formula	symmetry	case	method	remark	result	lab value
tetragonal Zr$_2$PbCaO$_6$	P4/mmm	-	SevenNet-l3i5 (machine-learned potential)	-	lowest ω$_{opt}$(Γ) (< 0 if imaginary) -160.1 cm-1	-
hexagonal CdTe	-	at 1 GPa	PET-OMat-S+D3(BJ) (machine-learned potential)	-	lowest ω$_{opt}$(Γ) (< 0 if imaginary) 20.29 cm-1	-
hexagonal NbKSe$_2$	P6$_3$/mmc	-1% biaxial strain in the (0001) plane	DFT-PBE	-	lowest ω$_{opt}$(Γ) (< 0 if imaginary) 37.10 cm-1	-
Li6Se2ClI	P4/mmm	-	PBE+D3(BJ)	-	lowest ω$_{opt}$(Γ) (< 0 if imaginary) -138.8 cm-1	-
3R-MoS2	R3m	+1.5% biaxial strain in the (0001) plane, other dimensions held	PBE+D3(BJ)	-	lowest ω$_{opt}$(Γ) (< 0 if imaginary) 281.2 cm-1	-
ZnIn2Te4	I-4	-	DFT-PBEsol	-	lowest ω$_{opt}$(Γ) (< 0 if imaginary) 48.94 cm-1	-
InGa2As2Sb	I-4m2	+3.6% shear strain between [110] and [001]	DFT-r2SCAN	-	lowest ω$_{opt}$(Γ) (< 0 if imaginary) 57.84 cm-1	-
Pt2Si	I4/mmm	+2.4% biaxial strain in the (110) plane	vdW-DF	doubtful: the differences between the cells may be largely numerical noise or rounding	lowest ω$_{opt}$(Γ) (< 0 if imaginary) 103.5 cm-1	-
rhombohedral Al$_3$Fe$_3$S$_4$O$_4$	R3m	-	PET-OMat-S (machine-learned potential)	-	lowest ω$_{opt}$(Γ) (< 0 if imaginary) 69.29 cm-1	-
tetragonal Sc$_2$HgNaTe$_4$	P4/mmm	-	AM05	-	lowest ω$_{opt}$(Γ) (< 0 if imaginary) -36.81 cm-1	-
tetragonal ordered Mg$_{0.5}$Zn$_{0.5}$O	P$\bar{4}$m2	-1.2% biaxial strain in the (100) plane	DFT (LDA)	doubtful	lowest ω$_{opt}$(Γ) (< 0 if imaginary) 189.7 cm-1	-
rhombohedral Rh$_2$S$_3$	R$\bar{3}$c	at 3 GPa	MACE-MPA-0 (machine-learned potential)	-	lowest ω$_{opt}$(Γ) (< 0 if imaginary) 95.68 cm-1	-
hexagonal PtSrAs	P6$_3$/mmc	-1.2% uniaxial strain along [1-100]	DFT-PBE	-	lowest ω$_{opt}$(Γ) (< 0 if imaginary) 47.48 cm-1	-
stishovite (SiO2)	P42/mnm	at 12 GPa	DFT-PBE	-	lowest ω$_{opt}$(Γ) (< 0 if imaginary) 208.2 cm-1; one-third of the trace of the high-frequency dielectric tensor 3.413	SiO2 (amorphous) at ambient pressure: electronic permittivity 2.25
α-SnO	P4/nmm	-1.5% biaxial strain in the (001) plane	PBE+D3	-	lowest ω$_{opt}$(Γ) (< 0 if imaginary) 105.6 cm-1	-
BaCu2S2	I4/mmm	-	DFT-PBEsol	-	lowest ω$_{opt}$(Γ) (< 0 if imaginary) 76.79 cm-1	-
monoclinic Sn$_{11}$Si	Cm	-	GFN1-xTB (tight binding)	-	lowest ω$_{opt}$(Γ) (< 0 if imaginary) 19.43 cm-1	-
trigonal WSSe	P$\bar{3}$m1	+1.5% uniaxial strain along [11-20]	PBE+D3(BJ)	-	lowest ω$_{opt}$(Γ) (< 0 if imaginary) 27.08 cm-1; one-third of the trace of the high-frequency dielectric tensor 12.44; isotropically averaged refractive index n(λ → ∞) 3.527	-
thortveitite-type Mg$_2$As$_2$O$_7$	C2/m	+1.5% biaxial strain in the (010) plane	PET-OMat-S (machine-learned potential)	-	lowest ω$_{opt}$(Γ) (< 0 if imaginary) -79.98 cm-1	-
GaAlSb2	R3m	+1.12% shear strain between [1-100] and [11-20]	DFT-PBEsol	-	lowest ω$_{opt}$(Γ) (< 0 if imaginary) 43.69 cm-1	-
monoclinic ordered Ga$_{1.5}$Al$_{1.5}$N$_2$As	Cm	-	PET-OMat-S (machine-learned potential)	-	lowest ω$_{opt}$(Γ) (< 0 if imaginary) 47.55 cm-1	-
orthorhombic ordered Ge$_{0.375}$Si$_{0.625}$	Cmm2	at 2 GPa	DFT-PBE	-	lowest ω$_{opt}$(Γ) (< 0 if imaginary) 86.14 cm-1	-
TiW	Pm-3m	+1% biaxial strain in the (001) plane	PET-OMAD-S (machine-learned potential)	-	lowest ω$_{opt}$(Γ) (< 0 if imaginary) 255.7 cm-1	-
rhombohedral InTe	R3m	-	DFT (LDA)	-	lowest ω$_{opt}$(Γ) (< 0 if imaginary) 33.93 cm-1	-